Calculated properties

| formula | symmetry | functional | E_form [eV atom⁻¹] |
|---|---|---|---|
| CoZn4 | I4/mmm | r²SCAN | 0.02 |
| intermetallic La4In3Sn | #139 | r²SCAN | -0.67 |
| platinum bismuth phosphide Pt4BiP | #12 | r²SCAN | -0.28 |
| intermetallic Ba5AgZn4 | #123 | r²SCAN | -0.17 |
| C9H13ClCuN2O3 | #4 | r2SCAN+rVV10 | -0.34 |
| niobium phosphide Nb12P7 | #174 | r²SCAN | -0.96 |
| PoBr | #12 | r2SCAN+rVV10 | -0.33 |
| CsRbTeSe3 | #12 | r2SCAN+rVV10 | -0.82 |
| intermetallic FePd3Al4 | #123 | r²SCAN | -0.72 |
| Zr2ON2 | #1 | r²SCAN | -2.40 |
| La3CoGa3 | C2/m | r²SCAN | -0.52 |
| CrSnS2 | R-3m | r²SCAN | -0.74 |
| CmPoCl | #62 | r2SCAN+rVV10 | -1.85 |
| intermetallic Mg4Ag2Au3 | #12 | r²SCAN | -0.41 |
| Co2NbS3 | P21/m | r2SCAN+rVV10 | -0.67 |
| C6H8KNO4 | C2/c | r2SCAN+rVV10 | -0.41 |
| intermetallic Pt2Ag5 | #12 | r²SCAN | -0.01 |
| cesium sodium technetium oxide CsNaTc2O8 | #166 | r²SCAN | -1.80 |
| NaTlFeBr5 | C2/c | r2SCAN+U+rVV10 | -0.97 |
| intermetallic YPdIn4 | #63 | r²SCAN | -0.54 |
| cesium lead holmium bromide CsPbHoBr6 | #149 | r2SCAN+rVV10 | -1.75 |
| rubidium lithium manganese bromide Rb2LiMnBr5 | #36 | r2SCAN+U+rVV10 | -1.69 |
| Na3Cu2O4 | P21/c | r²SCAN | -1.22 |
| thallium scandium protactinium sulfide Tl3Sc2PaS6 | #12 | r2SCAN+rVV10 | -1.49 |